{"formula": "H2S adsorbed on Si(100)-(2×1), with one F on each dimer atom", "case": "coverage 0.85 per nm², intact", "xc": "RPBE-D3//r²SCAN+rVV10", "remark": "not checked against measurements", "adsorption energy (negative if bound) [eV]": -0.24}
{"formula": "NH-precovered Mo(110) (7.1 NH per nm²) with adsorbed MoCl₄", "case": "slab area 1.12 × 10⁻¹⁴ cm² per cell", "xc": "RPBE//rev-vdW-DF2", "remark": "the same calculation in rev-vdW-DF2 missed its lab check on clean surfaces; the layer rearranges into a higher form than its reference, and a lower one may exist; it may split as it lands; the layer has a lower arrangement that the search missed; the search may have missed a lower arrangement of the layer", "adsorption energy (negative if bound) [eV]": -2.55}
{"formula": "CF₃COOH adsorbed on the β-Si₃N₄(0001) surface bearing 6.0 F and 6.0 NH groups per nm²", "case": "molecular adsorption, coverage 0.67 nm⁻²", "xc": "r²SCAN+rVV10", "remark": "not checked against measurements", "adsorption energy (negative if bound) [eV]": -0.64}
{"formula": "CF₂/fluorinated rutile-SnO₂(110) (F_t 4.7 nm⁻², F_br 4.7 nm⁻²)", "case": "molecular adsorption, coverage 0.78 nm⁻²", "xc": "ωB97M-V//r²SCAN+rVV10", "remark": "not checked against measurements; depends on the slab's thickness; at best metastable, as a reacted form is lower in r2SCAN+rVV10; a bond of the surface opens", "adsorption energy (negative if bound) [eV]": -0.57}
{"formula": "VCl₄ adsorbed on hydroxylated α-cristobalite SiO₂(101) with 4.9 single Si–OH groups per nm²", "case": "molecular adsorption, coverage 0.61 nm⁻²", "xc": "r²SCAN+rVV10", "remark": "this method missed its lab check", "adsorption energy (negative if bound) [eV]": -0.65}
{"formula": "W(CO)₆ adsorbed on hydroxylated monoclinic HfO₂(1̄11), with 2.3 terminal OH, 2.3 bridging OH and 2.3 H₂O per nm²", "case": "molecular adsorption, coverage 0.76 nm⁻²", "xc": "ωB97M-V//r²SCAN+rVV10", "remark": "not checked against measurements", "adsorption energy (negative if bound) [eV]": -0.70}
{"formula": "WOCl4 adsorbed on fluorinated α-Al2O3(0001), with 15.3 bridging F per nm²", "case": "coverage 0.73 per nm², intact", "xc": "HSE06-D3//r²SCAN+rVV10", "remark": "not checked against measurements", "adsorption energy (negative if bound) [eV]": -0.68}
{"formula": "N₂ adsorbed on germanium (100)-(2×1) terminated with one H per dimer atom", "case": "molecular adsorption, coverage 0.78 nm⁻²", "xc": "RPBE-D3//r²SCAN+rVV10", "remark": "not checked against measurements", "adsorption energy (negative if bound) [eV]": -0.11}
{"formula": "CO adsorbed on Ru(0001) precovered with 5.9 Cl per nm²", "case": "1.02 nm² cell", "xc": "r²SCAN+rVV10//rev-vdW-DF2", "remark": "the same calculation in rev-vdW-DF2 missed its lab check on clean surfaces", "adsorption energy (negative if bound) [eV]": -2.10, "change in adsorption energy from the clean surface (positive if weaker) [eV]": 0.12}
{"formula": "HI adsorbed on the NiSi (010) facet terminated by nickel and silicon (b axis shortest, c axis longest)", "xc": "r²SCAN+rVV10//rev-vdW-DF2", "remark": "the same calculation in rev-vdW-DF2 missed its lab check", "adsorption energy (negative if bound) [eV]": -0.47}
{"formula": "MeOH adsorbed on TiN(111), with a full layer of NH in the places of the next N", "case": "molecular adsorption, coverage 1.08 nm⁻²", "xc": "r²SCAN+rVV10", "remark": "not checked against measurements; an idealized termination", "adsorption energy (negative if bound) [eV]": -0.44}
{"formula": "NH₂ adsorbate on the (110) face of chlorinated rutile TiO₂, 2.6 terminal Cl/nm² and 2.6 bridging Cl/nm²", "case": "molecular adsorption, coverage 0.87 nm⁻²", "xc": "ωB97M-V//r²SCAN+rVV10", "remark": "not checked against measurements; depends on the slab's thickness", "adsorption energy (negative if bound) [eV]": -1.48}
{"formula": "adsorbed CH₃ on Ir(211)", "xc": "rev-vdW-DF2", "remark": "this method missed its lab check", "adsorption energy (negative if bound) [eV]": -2.71, "formation energy (against CH4(g) and H2(g)) [eV]": -0.25}
{"formula": "CF2 adsorbed on bare monoclinic ZrO2(-111)", "case": "coverage 0.75 per nm², intact", "xc": "rev-vdW-DF2//r²SCAN+rVV10", "remark": "not checked against measurements; partly dissociated, with a bond stretched by over 18%; at best metastable, as a reacted form is lower in r2SCAN+rVV10; a bond of the surface opens", "adsorption energy (negative if bound) [eV]": -1.87}
{"formula": "SiF4 adsorbed on fluorinated β-Ga2O3(010), with 2.9 terminal F and 8.7 bridging F per nm²", "case": "coverage 0.73 per nm², intact", "xc": "r²SCAN+rVV10", "remark": "not checked against measurements; the surface is metastable, as it has a lower form", "adsorption energy (negative if bound) [eV]": -0.80}
{"formula": "adsorbed SiF(CH₃)₃ on W(110)", "xc": "RPBE//rev-vdW-DF2", "remark": "the same calculation in rev-vdW-DF2 missed its lab check", "adsorption energy (negative if bound) [eV]": 0.20, "formation energy (against CH4(g), SiH4(g), HF(g) and H2(g)) [eV]": -0.06}
{"formula": "CF₃COOH(ads) on clean Co(0001)", "case": "molecular adsorption, coverage 1.19 nm⁻²", "xc": "r²SCAN+rVV10", "remark": "this method missed its lab check", "adsorption energy (negative if bound) [eV]": -1.00}